Simulation summary

Within DFT (LDA), zinc-blende aluminum phosphide ((110) in-plane biaxial strain of +1%, no out-of-plane cell relaxation) is found to have a calculated band gap of 1.40 eV. As measured, unstrained AlP (F-43m) has a band gap of 2.45 eV (300 K, indirect).
GaSn (Imm2) (+1% biaxial strain in the (001) plane) was studied in DFT-PBE, where its calculated band gap equals 0.00 eV.
BaHf₃O₉Sr₂ (P3̄m1, #164) was studied in DFT-PBE, where its calculated band gap equals 3.67 eV.
Within GW (G0W0 from PBE), ordered Hf₀.₅Ti₀.₅O₂ (I4₁md, #109) ((001)-plane biaxial strain: +1.5%) is found to have a calculated band gap of 3.89 eV. As measured, Hf0.5Ti0.5O2 (orthorhombic, Pbcn) has an optical gap of 3.42 eV (film, annealed, indirect allowed transition, XPS Hf:Ti 0.38:0.62, optical absorption).